Task: estimate the PBEsol result for LaAu3O4 (Pm-3n).
Answer: atomic volume 14 Å^3/atom

Task: estimate the mBEEF result for CGa2Lu4 (#139).
Answer: atomic volume 22 Å^3/atom